Simulation summary

DFT (PBEsol) predicts that the neutral Vac_Ge defect in rhombohedral GeTe (32-atom cell, Ge-rich) has a formation energy of 0.68 eV.